First-principles data

HSE run on AuPSe in Pca21, no. 29 finished: calculated band gap = 0.7 eV